Computed values

PET-MAD-S 1.6 (machine-learned potential) predicts that a (100)-oriented surface of Ag-Pd-Sn compound Ag$_{2}$PdSn (Pmn2$_{1}$) (4.7 Å thick) has a surface formation energy of 0.82 J/m².
MACE-MPA-0 (machine-learned potential) gives a (110)-oriented surface of iron cobalt nickel boride FeCoNi$_{2}$B$_{2}$ (Fmm2) (3.6 Å thick) a surface formation energy of 2.33 J/m².
PET-MAD-S 1.6 (machine-learned potential) gives a (001)-oriented surface of TiO$_{2}$ (titanium dioxide) (Pnma) (13.6 Å thick) a surface formation energy of 0.84 J/m². Experiment gives TiO2 (rutile, P42/mnm) a mean surface energy of 2.2 J/m² (anhydrous surface).
PET-MAD-S 1.6 (machine-learned potential) predicts that the (010) surface of TiIrSi2 (P21/m) (8.0 Å film) has a surface formation energy of 1.45 J/m².
PBE predicts that a (11$\bar{2}$0)-oriented surface of Al-Co compound AlCo (P$\bar{6}$m2) (8.1 Å thick) (remark: doubtful: it includes the strain energy of another functional's geometry) has a surface formation energy of 2.18 J/m².
LDA gives a (100)-oriented surface of zirconium nickel germanide ZrNiGe$_{2}$ (Pmn2$_{1}$) (3.9 Å thick) a surface formation energy of 1.50 J/m².
MACE-MPA-0 (machine-learned potential) predicts that a (11$\bar{2}$0)-oriented surface of Rh-Co compound RhCo (R$\bar{3}$m) (9.1 Å thick) has a surface formation energy of 2.31 J/m².
r2SCAN gives the ordered Ga$_{1.5}$Al$_{0.5}$NP(010) surface (Cm) (5.3 Å thick) a surface formation energy of 1.07 J/m².
LDA predicts that the CdBeSeTe(11$\bar{2}$0) surface (P3m1) (12.5 Å thick) (remark: doubtful: it includes the strain energy of another functional's geometry) has a surface formation energy of 0.39 J/m².
PBEsol predicts that a (100)-oriented surface of strontium bismuth antimonide Sr$_{4}$BiSb (I4mm) (5.0 Å thick) has a surface formation energy of 0.42 J/m².
r2SCAN predicts that a (100)-oriented surface of cobalt nickel silicide Co$_{2}$NiSi$_{6}$ (I4/mmm) (7.5 Å thick) has a surface formation energy of 1.83 J/m².
PET-MAD-S 1.6 (machine-learned potential) predicts that the CuPt-ordered Ga$_{0.5}$Al$_{0.5}$As(11$\bar{2}$0) surface (10.0 Å thick) has a surface formation energy of 0.78 J/m².
r2SCAN predicts that a (010)-oriented surface of titanium molybdenum nitride Ti$_{3}$MoN$_{2}$ (Imm2) (4.1 Å thick) has a surface formation energy of 1.93 J/m².
PBE+D3(BJ) gives the ordered Mg$_{0.75}$Zn$_{0.25}$Se(11$\bar{2}$0) surface (R$\bar{3}$m) (9.6 Å thick) (remark: doubtful: it includes the strain energy of another functional's geometry) a surface formation energy of 1.12 J/m².
WC gives the (100) surface of eta2-AlCu (C2/m) (11.0 Å film) (remark: doubtful: it includes the strain energy of another functional's geometry) a surface formation energy of 1.90 J/m².
PET-OMat-S (machine-learned potential) predicts that the (11-20) surface of Pb5S3SeTe (R3m) (8.6 Å film) has a surface formation energy of 0.21 J/m².